crystal & space group & method & remark & result \\
\hline
Ti6Sn5 & P63/mmc & r2SCAN & - & single-crystal elastic constant C11 190 GPa; single-crystal elastic constant C12 83.1 GPa; single-crystal elastic constant C13 58.8 GPa; single-crystal elastic constant C33 221 GPa; single-crystal elastic constant C44 64.5 GPa \\
Ca2Ir3AuGa4 & P-4m2 & r2SCAN & - & single-crystal elastic constant C11 154 GPa; single-crystal elastic constant C12 90.5 GPa; single-crystal elastic constant C13 116 GPa; single-crystal elastic constant C33 181 GPa; single-crystal elastic constant C44 37.6 GPa; single-crystal elastic constant C66 43.2 GPa \\
Mg3MoN4 & Pmn21 & r2SCAN & - & single-crystal elastic constant C44 67.2 GPa; single-crystal elastic constant C55 71.3 GPa; single-crystal elastic constant C66 58.3 GPa \\
C3H6Br2Cu2N6 & P21/m & r2SCAN+rVV10 & elastically unstable & single-crystal elastic constant C46 -3.0 GPa \\
Y2CrTiO6 & P21/c & r2SCAN+U & - & single-crystal elastic constant C44 105 GPa; single-crystal elastic constant C55 81.3 GPa; single-crystal elastic constant C66 92.1 GPa; single-crystal elastic constant C15 -15.3 GPa; single-crystal elastic constant C25 0.7 GPa; single-crystal elastic constant C35 5.2 GPa \\
SrZn(AsO4)(OH) & P212121 & r2SCAN & - & single-crystal elastic constant C44 33.6 GPa; single-crystal elastic constant C55 35.4 GPa; single-crystal elastic constant C66 46.6 GPa \\
C-type ytterbium disilicate & - & r2SCAN & - & single-crystal elastic constant C44 85.6 GPa; single-crystal elastic constant C55 86.1 GPa; single-crystal elastic constant C66 57.1 GPa; single-crystal elastic constant C15 -20.8 GPa; single-crystal elastic constant C25 38.9 GPa; single-crystal elastic constant C35 13.0 GPa \\
CuAuGe & P4/nmm & r2SCAN & - & single-crystal elastic constant C11 128 GPa; single-crystal elastic constant C12 99.4 GPa; single-crystal elastic constant C13 95.5 GPa; single-crystal elastic constant C33 193 GPa; single-crystal elastic constant C44 10.3 GPa; single-crystal elastic constant C66 24.6 GPa \\
Ca3Zn2Al4 & C2/m & r2SCAN & - & single-crystal elastic constant C11 107 GPa; single-crystal elastic constant C12 27.5 GPa; single-crystal elastic constant C13 20.2 GPa; single-crystal elastic constant C22 127 GPa; single-crystal elastic constant C23 27.5 GPa; single-crystal elastic constant C33 97.1 GPa \\
Mg4FeO5 & P-1 & r2SCAN+U & - & single-crystal elastic constant C24 5.5 GPa; single-crystal elastic constant C25 3.0 GPa; single-crystal elastic constant C26 -1.3 GPa; single-crystal elastic constant C34 17.5 GPa; single-crystal elastic constant C35 -2.4 GPa; single-crystal elastic constant C36 -4.5 GPa \\
TiNiRh4Zn2 & P4/mmm & r2SCAN & - & single-crystal elastic constant C11 350 GPa; single-crystal elastic constant C12 118 GPa; single-crystal elastic constant C13 169 GPa; single-crystal elastic constant C33 295 GPa; single-crystal elastic constant C44 115 GPa; single-crystal elastic constant C66 60.9 GPa \\
calcium telluride & Pm-3m & r2SCAN+rVV10 & elastically unstable & single-crystal elastic constant C11 131 GPa; single-crystal elastic constant C12 1.3 GPa; single-crystal elastic constant C44 -1.6 GPa \\
Ba2W2N5 & C2/m & r2SCAN & - & single-crystal elastic constant C11 170 GPa; single-crystal elastic constant C12 105 GPa; single-crystal elastic constant C13 50.1 GPa; single-crystal elastic constant C22 217 GPa; single-crystal elastic constant C23 82.2 GPa; single-crystal elastic constant C33 131 GPa \\
Sm3FeAlS7 & P63 & r2SCAN & - & single-crystal elastic constant C11 107 GPa; single-crystal elastic constant C12 43.4 GPa; single-crystal elastic constant C13 49.2 GPa; single-crystal elastic constant C33 94.6 GPa; single-crystal elastic constant C44 36.0 GPa \\
Pd2Al13 & P-1 & r2SCAN & - & single-crystal elastic constant C45 -5.8 GPa; single-crystal elastic constant C46 -4.7 GPa; single-crystal elastic constant C56 2.4 GPa \\
C14H14N4O6 & P-1 & r2SCAN+rVV10 & - & single-crystal elastic constant C45 6.6 GPa; single-crystal elastic constant C46 4.1 GPa; single-crystal elastic constant C56 6.9 GPa \\
Ba2Mg3Ga2 & C2/m & r2SCAN & - & single-crystal elastic constant C11 55.3 GPa; single-crystal elastic constant C12 7.2 GPa; single-crystal elastic constant C13 24.8 GPa; single-crystal elastic constant C22 72.1 GPa; single-crystal elastic constant C23 15.5 GPa; single-crystal elastic constant C33 44.3 GPa \\
Bi2Si2O7 & C2/m & r2SCAN & elastically unstable & single-crystal elastic constant C11 293 GPa; single-crystal elastic constant C12 68.8 GPa; single-crystal elastic constant C13 104 GPa; single-crystal elastic constant C22 114 GPa; single-crystal elastic constant C23 90.5 GPa; single-crystal elastic constant C33 163 GPa \\
La2Zn3Si & Fmmm & r2SCAN & - & single-crystal elastic constant C44 54.5 GPa; single-crystal elastic constant C55 36.5 GPa; single-crystal elastic constant C66 42.3 GPa \\
Ba2Ca3Pt2 & C2/m & r2SCAN & - & single-crystal elastic constant C11 24.6 GPa; single-crystal elastic constant C12 21.0 GPa; single-crystal elastic constant C13 12.0 GPa; single-crystal elastic constant C22 53.7 GPa; single-crystal elastic constant C23 17.7 GPa; single-crystal elastic constant C33 38.9 GPa \\
PrRu3B2 & P6/mmm & r2SCAN & - & single-crystal elastic constant C11 376 GPa; single-crystal elastic constant C12 171 GPa; single-crystal elastic constant C13 142 GPa; single-crystal elastic constant C33 383 GPa; single-crystal elastic constant C44 105 GPa \\
kyanite (Al2SiO5) & P-1 & r2SCAN & - & single-crystal elastic constant C44 129 GPa; single-crystal elastic constant C55 173 GPa; single-crystal elastic constant C66 99.0 GPa; single-crystal elastic constant C14 12.7 GPa; single-crystal elastic constant C15 -23.4 GPa; single-crystal elastic constant C16 -8.5 GPa \\
ScRh6Ga5 & Cmmm & r2SCAN & - & single-crystal elastic constant C44 92.0 GPa; single-crystal elastic constant C55 89.1 GPa; single-crystal elastic constant C66 65.7 GPa \\
Ca5Sb4 & Cmce & r2SCAN+rVV10 & - & single-crystal elastic constant C11 80.0 GPa; single-crystal elastic constant C12 20.1 GPa; single-crystal elastic constant C13 19.9 GPa; single-crystal elastic constant C22 81.4 GPa; single-crystal elastic constant C23 30.4 GPa; single-crystal elastic constant C33 79.8 GPa \\
MgMn4Ta4Nb4O24 & P1 & r2SCAN+U & - & single-crystal elastic constant C11 269 GPa; single-crystal elastic constant C12 99.5 GPa; single-crystal elastic constant C13 107 GPa; single-crystal elastic constant C22 211 GPa; single-crystal elastic constant C23 95.0 GPa; single-crystal elastic constant C33 204 GPa \\
GeAsTe2 & Pmmm & r2SCAN+rVV10 & - & single-crystal elastic constant C11 96.8 GPa; single-crystal elastic constant C12 69.8 GPa; single-crystal elastic constant C13 17.3 GPa; single-crystal elastic constant C22 97.9 GPa; single-crystal elastic constant C23 17.8 GPa; single-crystal elastic constant C33 145 GPa \\
Y2SnSi & P21/m & r2SCAN & - & single-crystal elastic constant C46 19.3 GPa \\
Pd2AuF8 & C2/m & r2SCAN & - & single-crystal elastic constant C11 50.5 GPa; single-crystal elastic constant C12 22.3 GPa; single-crystal elastic constant C13 19.2 GPa; single-crystal elastic constant C22 122 GPa; single-crystal elastic constant C23 26.3 GPa; single-crystal elastic constant C33 110 GPa \\
Mg3Pd2Au3 & Pmmm & r2SCAN & - & single-crystal elastic constant C11 153 GPa; single-crystal elastic constant C12 88.9 GPa; single-crystal elastic constant C13 108 GPa; single-crystal elastic constant C22 152 GPa; single-crystal elastic constant C23 102 GPa; single-crystal elastic constant C33 147 GPa \\
pyrochlore thulium stannate & - & r2SCAN & - & single-crystal elastic constant C11 356 GPa; single-crystal elastic constant C12 112 GPa; single-crystal elastic constant C44 97.9 GPa \\
Ti2CoRh2CuAl2 & P-4m2 & r2SCAN & - & single-crystal elastic constant C11 311 GPa; single-crystal elastic constant C12 93.1 GPa; single-crystal elastic constant C13 148 GPa; single-crystal elastic constant C33 251 GPa; single-crystal elastic constant C44 111 GPa; single-crystal elastic constant C66 54.1 GPa \\
Sr5Ca3Mn5Ti3O24 & P1 & r2SCAN+U & - & single-crystal elastic constant C44 115 GPa; single-crystal elastic constant C55 117 GPa; single-crystal elastic constant C66 115 GPa; single-crystal elastic constant C14 -0.3 GPa; single-crystal elastic constant C15 -1.7 GPa; single-crystal elastic constant C16 0.4 GPa \\